First-principles data

According to r2SCAN+D4, AlLa3C3 (Pnma) has a density of 6.20 g/cm³, an energy above competing phases of 171 meV/atom and a states at Fermi level of 0.08 per eV per atom.